Sc6YN7 [C2/m], point defect S_{N} (site 4 of 4), 7.14% S | r2SCAN | unit cell dimension a: 14.26 Å | b lattice parameter: 3.269 Å | c-axis lattice parameter: 7.994 Å | doped-site bond distance d_avg, averaged over the 6 nearest neighbours: 2.460 Å | change in average atomic volume: 3.372 %
RuPdSi4 [R-3m], Ge substituting for Si (10-fold site), 1 in 16 | PBE | substitutional energy: 0.4 eV